Task: estimate the HSE result for NaSrGaF6 [P312, trigonal].
Answer: a 5.492 Å and c-axis lattice parameter 5.080 Å

Q: What does r²SCAN give for Rh-site Cu in Mg3TiRh4 [P4/mmm, tetragonal] (substituted fraction x = 1/16)?
A: The a is 4.343 Å, the c-axis lattice parameter is 6.192 Å, the average of the 14 shortest interatomic distances from the doping site is 2.846 Å and the relative change in volume per atom is 0.038 %.

Q: What does r2SCAN+rVV10 give for Pt-site Mg in PtTe [R-3m, rhombohedral] (Mg doping level: 7.14%)?
A: The a is 3.996 Å, the c-axis lattice parameter is 20.11 Å, the average of the 6 shortest interatomic distances from the doping site is 2.797 Å and the relative change in volume per atom is 1.126 %.

Task: estimate the GGA-PBEsol result for SrRuPb2O6 [P21/c].
Answer: a 5.609 Å, unit-cell edge length b 6.188 Å, c-axis lattice parameter 9.937 Å, ρ 8.078 g/cm^3, average nearest-neighbor distance ⟨d_NN⟩ 2.067 Å and angle between the a and c axes of the conventional cell 123.6 °

Task: estimate the r²SCAN result for Ru-site Mn (site 2 of 2) in Mg3RuO6 [R-3, rhombohedral] (substituted fraction x = 1/4).
Answer: a 8.537 Å, c-axis lattice parameter 10.04 Å, average of the 6 shortest interatomic distances from the doping site 1.894 Å and relative change in volume per atom -1.163 %

Task: estimate the r²SCAN result for In7PAs4Sb2 [P1, triclinic].
Answer: a 4.388 Å, unit-cell edge length b 9.798 Å and c-axis lattice parameter 10.76 Å

Task: estimate the r²SCAN result for Cu substituting for Cd in CdAs2 [I4122] (1 in 8).
Answer: a 7.992 Å, c-axis lattice parameter 4.654 Å, average of the 4 shortest interatomic distances from the doping site 2.492 Å and relative change in volume per atom -2.878 %

Task: estimate the r²SCAN result for Sn substituting for In in InAl2As3 [Pmn21] (1 in 4).
Answer: a 4.100 Å, unit-cell edge length b 12.54 Å, c-axis lattice parameter 5.786 Å, average of the 4 shortest interatomic distances from the doping site 2.693 Å and relative change in volume per atom 0.864 %